First-principles data

1. amorphous InGaZnO4 generated with a cooling rate of 3 K/ps, O atom (bonded to 1 In and 3 Zn; 3.65 Å from the defect) at an O vacancy (charge +2; the missing O was bonded to 1 In, 2 Ga and 1 Zn; nearest metals In at 2.2 Å, Zn at 2.4 Å, Ga at 2.5 Å, Ga at 2.8 Å and In at 3.1 Å): r2SCAN meta-GGA (remark: not checked against measurements; a learned potential made the glass; without the cell's charged background, about 0.2 eV higher per unit of positive charge; with the core hole its sign may differ) initial-state O 1s binding-energy shift (relative to its element's mean in the defect-free film) 0.03 eV, initial-state O 1s binding-energy shift (relative to the same atom without the defect) 0.13 eV